Calculated properties

We ran PBEsol on Zr₃PtNi₂Zn₃ in No. 189 and found that its intrinsic resistivity at 300 K is 52.8 micro-ohm cm.

We ran PBEsol on Y₃Mg₂In in No. 123 (in the unit cell of Y₃Ag₂In) and found that its intrinsic resistivity at 300 K is 74.4 micro-ohm cm.

We ran PBEsol on Sc₂RuIr in No. 123 and found that its intrinsic resistivity at 300 K is 3.9 micro-ohm cm.

When CaY2Al9 in R-3m is calculated with PBEsol, the intrinsic resistivity at 300 K is 34.6 micro-ohm cm.

We ran PBEsol on LaCuSb in No. 186 (in the unit cell of LaPtSb) (remark: doubtful) and found that its intrinsic resistivity at 300 K is 100.1 micro-ohm cm.

We ran PBEsol on AuIn2Sn2Sb in R-3m and found that its intrinsic resistivity at 300 K is 20.4 micro-ohm cm.

When BaZnSiGe₂ in No. 107 is calculated with r²SCAN, the intrinsic resistivity at 300 K is 17.9 micro-ohm cm.

When ZrTa₃C₄ in No. 139 is calculated with PBEsol, the intrinsic resistivity at 300 K is 16.9 micro-ohm cm.

When W₃Nb in No. 63 is calculated with PBEsol, the intrinsic resistivity at 300 K is 4.2 micro-ohm cm.

We ran r²SCAN on Zr₂CO in No. 166 and found that its intrinsic resistivity at 300 K is 17.0 micro-ohm cm.

We ran r²SCAN on In₂Pd₃Zn in No. 123 (in the unit cell of Mg₂Pd₃Zn) and found that its intrinsic resistivity at 300 K is 8.1 micro-ohm cm.

When SrZnGa2Sn in Imm2 is calculated with r²SCAN, the intrinsic resistivity at 300 K is 33.3 micro-ohm cm.

When Sc₂Sb in No. 129 is calculated with PBEsol, the intrinsic resistivity at 300 K is 40.4 micro-ohm cm.

When ZrNbCu₂Si₄ in No. 99 is calculated with PBEsol, the intrinsic resistivity at 300 K is 21.0 micro-ohm cm.

When MgTiCu₂Ga₂ in No. 164 is calculated with r²SCAN, the intrinsic resistivity at 300 K is 13.9 micro-ohm cm.

When Ti₂NbC in No. 12 is calculated with PBEsol, the intrinsic resistivity at 300 K is 32.3 micro-ohm cm.